[DFT-r2SCAN] IrPt3B2 in C2/m: unscreened intraband plasma energy = 5.39 eV, minimum principal-axis bare plasma energy ħω_p,min = 4.83 eV, lowest-energy plasmon = 20.40 eV, Q_LSP (−ε′/ε″) at 633 nm = 0.17, percentage of solar radiation absorbed by an opaque slab = 36 %, luminous transmittance T_lum for a 10 nm thin film = 28 %
[DFT-r2SCAN] Au5 La1 S4 in P-1, #2: electron effective mass m_n* (density of states) = 0.75 mₑ, N_c at 300 K = 1.6e+19 per cm³, CB1–CB2 separation = 0.39 eV, m_h* = 0.91 mₑ, hole DOS effective mass = 2.0 mₑ, effective DOS N_v (T = 300 K) = 7.2e+19 per cm³
[DFT-r2SCAN] Ni12 Sb1 Sn3 in P4/mmm, #123: maximum ρλ over the transport axes = 47.5 ×10⁻¹⁶ Ω m²
[r2SCAN+rVV10] Cu1 In1 Te3 Ti1 in Cmcm, #63: size of the spin moment per titanium atom with spin-orbit interaction included = 0.23 μB
[DFT-r2SCAN] Pt2 Ti1 V5 in P-4m2, #115: average Bader volume of Ti = 9.8 Å³, average Bader volume of V = 11.2 Å³, average Bader volume of Pt = 23.2 Å³
[DFT-r2SCAN] Ca1 O3 Pd1 in Cmcm, #63: closest Pd–O contact distance = 2.00 Å, closest Ca–O contact distance = 2.28 Å
[r2SCAN shifted to the HSE06 gap] Na1 Np2 O8 Sc1 in Cmmm, #65: RI at 589 nm (along a) = 2.27, index of refraction for b-polarized light (589 nm) = 1.98, c-axis refractive index at 589 nm = 2.36
[r2SCAN shifted to the HSE06 gap+SOC] Cs1 F2 I1 Tl2 in P2₁/m, #11: direct absorption onset at α = 1 μm⁻¹ = 3.62 eV, calculated absorption onset energy minus bandgap = 0.08 eV, direct absorption onset at α = 10 μm⁻¹ = 3.78 eV, α_dir(589 nm) = 0.00 per μm, η_max of an ideal 0.5 μm thick solar cell (direct transitions only) = 0.8 %
[DFT-r2SCAN] Cu4 Si4 Zr3 in Immm, #71: Zr 4d PDOS at E_F (states/eV/Zr atom) = 0.70, Cu 3d PDOS at E_F (states/eV/Cu atom) = 0.092, Si 3p PDOS at E_F (states/eV/Si atom) = 0.13
[DFT-r2SCAN] stannite Cu₂CoSnS₄: magnitude of the S quadrupole coupling constant = 18.4 MHz, highest NQR transition frequency for S = 9.24 MHz
[DFT-r2SCAN] Fe1 O6 Tl3 in Cmc2₁, #36: closest Fe–O contact distance = 1.84 Å, closest Tl–O contact distance = 2.21 Å
[DFT-r2SCAN] Pd4 Sn3 Sr2 in Cmce, #64: average Bader volume of Sr = 18.5 Å³, average Bader volume of Pd = 22.7 Å³, average Bader volume of Sn = 23.3 Å³
[r2SCAN+rVV10] Ge2 Hg1 S2 in R-3m, #166: in-plane (ab) hole effective mass = 0.54 mₑ, m*_h,∥c = 0.43 mₑ
[DFT-r2SCAN] ordered Hf₀.₅Ti₀.₅SiO₄ in I-4m2, #119: elastic modulus c11 = 428 GPa, elastic modulus c12 = 80.0 GPa, elastic modulus c13 = 164 GPa, elastic modulus c33 = 476 GPa, elastic modulus c44 = 115 GPa, elastic modulus c66 = 62.6 GPa
[DFT-r2SCAN] Ba1 Ga2 Ge1 In1 in Imm2, #44: CIE 1976 lightness = 81, colour parameter a* = 1, b* value = -3, chroma (C*_ab) = 3
[DFT-r2SCAN] Al1 Nb2 in P4₂/mnm, #136: distance between nearest niobium atoms = 2.55 Å, distance between nearest aluminum atoms = 2.69 Å
[DFT-r2SCAN] Co5 Nb1 Sc2 Si2 in P4/mbm, #127: zz component of the Sc electric-field-gradient tensor in its principal axis system = -1.68 ×10²¹ V/m², Sc quadrupolar asymmetry parameter η_Q = 0.59, magnitude of the Sc quadrupole coupling constant = 8.93 MHz, highest NQR transition frequency for Sc = 1.84 MHz, zz component of the Nb electric-field-gradient tensor in its principal axis system = -5.51 ×10²¹ V/m², Nb quadrupolar asymmetry parameter η_Q = 0.00
[DFT-r2SCAN] Cu2 Mn1 Ni1 in P4/mmm, #123: real part of the dielectric function at 633 nm = -7.2, imaginary dielectric function ε_2(633 nm) = 21
[DFT-r2SCAN] Au1 In4 Pd1 Sr2 in Amm2, #38: real part of the dielectric function at 633 nm = -0.07, imaginary dielectric function ε_2(633 nm) = 17
[DFT-r2SCAN] Ca1 Ga3 Mg1 in Cmcm, #63: E_f = -0.41 eV atom⁻¹
[DFT-r2SCAN] Ga1 Na1 O5 U1 in C2/c, #15: energy offset between the first and second valence bands = 0.12 eV
[DFT-r2SCAN] Ag1 Cd1 Na1 S2 in P3m1, #156: in-plane (ab) hole effective mass = 0.45 mₑ, m*_h,∥c = 41 mₑ
[r2SCAN+rVV10] Na2Cu2UTe4 in C2/m: density of states at the Fermi energy = 0.26 per eV per atom
[DFT-r2SCAN] Al3 Ru1 Sc1 in Pm-3m, #221: CIE 1976 lightness = 75, colour parameter a* = 4, b* value = 1, chroma (C*_ab) = 4